Calculated properties

We ran DFT-r2SCAN on oxygen vacancy with incorporated sulfur near the interface between amorphous Al2O3 and the amorphous InGa3Zn2O8 beneath it (depth in a-InGa3Zn2O8 = 0.3 Å, relative to interface 1) (remark: one site in one model; a metastable level in HSE06; the glass itself may hold the carrier; includes a wider rearrangement of the stack; the same calculation in HSE06 missed its lab check) and found that its thermodynamic charge-state transition energy (+2/+1) measured from the valence band top of amorphous InGa3Zn2O8 is 1.23 eV and its thermodynamic charge-state transition energy (+1/0) measured from the valence band top of amorphous InGa3Zn2O8 is 0.14 eV.

We ran TASK on near-interfacial V_O in an amorphous HfO2/InGa3Zn2O8 bilayer, both layers amorphous (depth in a-HfO2 = 1.0 Å, relative to interface 1) (remark: one site in one model; one charge is only metastable; includes a wider rearrangement of the stack; a lower structure may be missing; the same calculation in HSE06 missed its lab check) and found that its thermodynamic charge-state transition energy (+2/+1) measured from the valence band top of amorphous InGa3Zn2O8 is 3.86 eV and its thermodynamic charge-state transition energy (+2/0) measured from the valence band top of amorphous InGa3Zn2O8 is 3.67 eV.